First-principles data

Crystal & Case & Theory & Remark & per-cell infrared absorption intensity for light polarized normal to the surface [km/mol] \\
\hline
hydroxylated α-cristobalite SiO₂(101) (single silanols, 4.9 OH/nm²) & band of the Si-O stretch of O bonded to Hf and Si (mixed with the Hf-O stretch of O bonded to Hf and Si; one mode per cell) at the reacting site before the step Hf-O-H* + SiH(NMe2)3 → Hf-O-SiH(NMe2)2* + HNMe2 (earlier: HfCl4 binds at O-H and loses Cl as HCl, then H2O replaces the grafted group's Cl with OH, releasing HCl (three times)), 1.6 nm² cell & r2SCAN+rVV10 & not checked against measurements & 380 \\